Computed values

| formula | space group | case | theory | remark | result |
|---|---|---|---|---|---|
| MoMnGaC(11-20) | P-3m1 | 5.9 Å film | HSE12 | doubtful: it includes the strain energy of another functional's geometry | surface formation energy 2.0 J/m² |
| Cr2Rh2C | R-3m | - | MACE-MPA-0 (machine-learned potential) | - | cell volume per atom 12 Å³ per atom |